Calculated properties

compound & symmetry & system & theory & remark & log10 of the fluorine solubility (atoms per host atom) at 100 °C & log10 of the fluorine solubility (atoms per host atom) at 400 °C & log10 of the fluorine solubility (atoms per host atom) at 800 °C \\
\hline
Al1 N1 Ti2 & No. 194 & F interstitial defect (Fᵢ), under 1 bar of F2, if no compound forms & RPBE on rescaled r2SCAN geometries & not checked against measurements; beyond the dilute limit, so only a formal value & 22.6 & 10.5 & 5.0 \\
B2 Nb1 & No. 191 & F interstitial defect (Fᵢ), under 1 bar of F2, if no compound forms & r2SCAN+rVV10 on rescaled r2SCAN geometries & not checked against measurements; the real crystal is probably full of vacancies, unlike this ideal one & -48.5 & -28.9 & -19.8 \\
Re & P63/mmc & interstitial F, under 1 bar of F2, if no compound forms & RPBE on rescaled r2SCAN geometries & not checked against measurements & -38.7 & -23.5 & -16.4 \\
VC & Fm-3m & interstitial F, F takes a site of C and pushes that atom out, under 1 bar of F2, if no compound forms & RPBE on rescaled r2SCAN geometries & not checked against measurements; run without spin, though r2SCAN would give the crystal moments & -7.2 & -5.6 & -4.7 \\
V & No. 229 & F bound to a monovacancy, vacancies in equilibrium, under 1 bar of F2, if no compound forms & RPBE on rescaled r2SCAN geometries & not checked against measurements; run without spin, though r2SCAN would give the crystal moments; beyond the dilute limit, so only a formal value & 4.3 & 0.8 & -0.7 \\